Computed values

With HSE, we obtain for hydrogen in an interstitial position paired with yttrium at the hafnium position in HZO (space group No. 7) (ordered alloy, lowest-energy configuration for each charge state) (remark: not checked against measurements) an E(+1/0) - E$_{VBM}$ of 0.45 eV, a d(E$_T$ − E$_V$)/dp, +1/0 level of -7 meV/GPa and a ∂(E$_{CBM}$ − ε(+1/0))/∂P of 18 meV/GPa.
Calculations on erbium at the magnesium position in cubic MgZn$_7$Se$_8$ (space group No. 216) (chemically ordered alloy) with r2SCAN with HSE06 band edges + a hydrogenic model with r2SCAN's band mass (remark: the host's gap may be too narrow; this method missed its lab check; 4f levels left out) yield an E(+1/0) - E$_{VBM}$ of 2.47 eV and an E$_{CBM}$ - E(+1/0) of 0.02 eV.